Calculated properties

We ran RPBE//rev-vdW-DF2 on RuCl4 adsorbed on Ru(0001) precovered with 7.9 CO per nm² (1.02 nm² cell) (remark: the same calculation in rev-vdW-DF2 missed its lab check on clean surfaces; it may split as it lands) and found that its change in adsorption energy from the clean surface (positive if weaker) is 3.80 eV.
We ran r2SCAN+rVV10//rev-vdW-DF2 on TaF$_{5}$ adsorbed on the CH$_{3}$-precovered Si-terminated TaSi$_{2}$(10$\bar{1}$2) surface (6.5 CH$_{3}$/nm²) (1.53 nm² cell) (remark: the same calculation in rev-vdW-DF2 missed its lab check on clean surfaces; the surface itself rearranges; it binds differently on the clean surface) and found that its change in adsorption energy from the clean surface (positive if weaker) is 0.26 eV.
We ran optB88-vdW//rev-vdW-DF2 on SiHCl3 adsorbed on Si-terminated C54-TiSi2(111) precovered with 3.9 (Cp) per nm² (1.82 nm² cell) (remark: the same calculation in rev-vdW-DF2 missed its lab check on clean surfaces; a pose with a barely broken bond is lower; an adsorbed state may be short-lived; the layer has a lower arrangement that the search missed; the clean surface's cell may differ in width) and found that its change in adsorption energy from the clean surface (positive if weaker) is -0.06 eV.
We ran r2SCAN+rVV10//rev-vdW-DF2 on Al(CH$_{3}$)$_{2}$Cl adsorbed at Al/Sc-terminated Al$_{3}$Sc(111) with 2.5 nm⁻² of pre-adsorbed Me-amd (2.03 nm² cell, Me-amd: N,N'-dimethylacetamidinate) (remark: the same calculation in rev-vdW-DF2 missed its lab check on clean surfaces; an adsorbed state may be short-lived; the clean surface's cell may differ in width; it binds differently on the clean surface) and found that its change in adsorption energy from the clean surface (positive if weaker) is 0.17 eV.
When MoO$_{2}$Br$_{2}$ adsorbed on CO-precovered Mo(321) with 7.2 CO per nm² (1.11 nm² cell) is calculated with r2SCAN+rVV10//rev-vdW-DF2 (remark: the same calculation in rev-vdW-DF2 missed its lab check on clean surfaces; the layer rearranges into a higher form than its reference, and a lower one may exist; it may split as it lands; an adsorbed state may be short-lived), the change in adsorption energy from the clean surface (positive if weaker) is 2.28 eV.
When a SiH$_{2}$I adsorbate on Si-terminated Mo$_{3}$Si(110) bearing 5.9 I atoms nm⁻² (1.35 nm² cell) is calculated with rev-vdW-DF2 (remark: this method missed its lab check on clean surfaces; an adsorbed state may be short-lived), the change in adsorption energy from the clean surface (positive if weaker) is 1.64 eV.
When Ru(CH3C(CH)C(CH2)CH3) adsorbed on Ru/Si-terminated CsCl-type RuSi(110) precovered with 14.4 Si per nm² (0.97 nm² cell) is calculated with r2SCAN+rVV10//rev-vdW-DF2 (remark: the same calculation in rev-vdW-DF2 missed its lab check on clean surfaces; the surface itself rearranges; an adsorbed state may be short-lived; it binds differently on the clean surface), the change in adsorption energy from the clean surface (positive if weaker) is -1.37 eV.
When adsorbed CH$_{3}$ on the Si-terminated CoSi$_{2}$(111) slab with a preadsorbed iPr-dad coverage of 0.7 nm⁻² (1.49 nm² cell, iPr-dad: 1,4-diisopropyl-1,4-diazabutadiene) is calculated with rev-vdW-DF2 (remark: this method missed its lab check on clean surfaces; the clean surface's cell may differ in width), the change in adsorption energy from the clean surface (positive if weaker) is -0.01 eV.
When Ru(acac)2(CO)2 adsorbed on Al-terminated RuAl(100) precovered with 22.3 Ru per nm² (1.61 nm² cell, acac: acetylacetonate) is calculated with r2SCAN+rVV10//rev-vdW-DF2 (remark: the same calculation in rev-vdW-DF2 missed its lab check on clean surfaces; may include the slab's own magnetism; the program warned about an electronic state; the search may have missed a lower arrangement of the layer; it binds differently on the clean surface), the change in adsorption energy from the clean surface (positive if weaker) is -1.09 eV.
When H$_{2}$O$_{2}$ adsorbed on Rh(111) with an O precoverage of 11.9 nm⁻² (1.01 nm² cell) is calculated with RPBE//rev-vdW-DF2 (remark: the same calculation in rev-vdW-DF2 missed its lab check on clean surfaces; an adsorbed state may be short-lived), the change in adsorption energy from the clean surface (positive if weaker) is 0.03 eV.
When a SiH$_{2}$I$_{2}$ adsorbate on Si-terminated NbSi$_{2}$(10$\bar{1}$2) bearing 6.5 Br atoms nm⁻² (1.53 nm² cell) is calculated with optB88-vdW//rev-vdW-DF2 (remark: the same calculation in rev-vdW-DF2 missed its lab check on clean surfaces; the surface itself rearranges; an adsorbate has partly split; an adsorbed state may be short-lived; it may split as it lands; it binds differently on the clean surface), the change in adsorption energy from the clean surface (positive if weaker) is 0.90 eV.
When SiHI$_{2}$* on Si-terminated IrSi(011) (b < a < c) at a preadsorbed Cl coverage of 8.9 nm⁻² (1.57 nm² cell) is calculated with optB88-vdW//rev-vdW-DF2 (remark: the same calculation in rev-vdW-DF2 missed its lab check on clean surfaces; an adsorbed state may be short-lived), the change in adsorption energy from the clean surface (positive if weaker) is 1.12 eV.
We ran rev-vdW-DF2 on CH$_{3}$CHOH on the Ir(111) surface at a hexafluoroacetylacetonate precoverage of 1.9 nm⁻² (1.61 nm² cell, hfac: hexafluoroacetylacetonate) (remark: this method missed its lab check on clean surfaces; the clean surface's cell may differ in width) and found that its change in adsorption energy from the clean surface (positive if weaker) is -0.02 eV.
When SiH$_{3}$N(CH$_{3}$)$_{2}$* on Ni/Si-terminated NiSi(111) precovered with 2.6 PF$_{3}$/nm² (1.16 nm² cell) is calculated with r2SCAN+rVV10//rev-vdW-DF2 (remark: the same calculation in rev-vdW-DF2 missed its lab check on clean surfaces; the layer rearranges into a higher form than its reference, and a lower one may exist; an adsorbed state may be short-lived; it may split as it lands; it binds differently on the clean surface), the change in adsorption energy from the clean surface (positive if weaker) is -0.03 eV.
When MoF$_{5}$ adsorbed on the silicon-terminated (112) face of tetragonal MoSi$_{2}$ already covered with 6.5 chlorine atoms per square nanometer (1.24 nm² cell) is calculated with optB88-vdW//rev-vdW-DF2 (remark: the same calculation in rev-vdW-DF2 missed its lab check on clean surfaces; the surface itself rearranges; the layer rearranges into a higher form than its reference, and a lower one may exist; may include a further rebuilding of the surface; it binds differently on the clean surface), the change in adsorption energy from the clean surface (positive if weaker) is 1.51 eV.
When single H atom on the (110) facet of NiAl terminated by both Al and Ni, precovered with 8.5 H per square nanometre (1.64 nm² cell) is calculated with optB88-vdW//rev-vdW-DF2 (remark: the same calculation in rev-vdW-DF2 missed its lab check on clean surfaces; the clean surface's cell may differ in width), the change in adsorption energy from the clean surface (positive if weaker) is 0.21 eV.